LAK run on monoclinic SnGeBi4Te8 in Cm, #8 (remark: doubtful: it includes the strain energy of another functional's geometry) finished: formation energy per atom = -0.10 eV per atom